Within DFT-PBEsol, Au7Cu (Fm-3m) is found to have an atomic volume of 16 Å³ per atom.
Al2B4As5P (Cm) was studied in hybrid DFT (HSE06), where its atomic volume equals 16 Å³ per atom.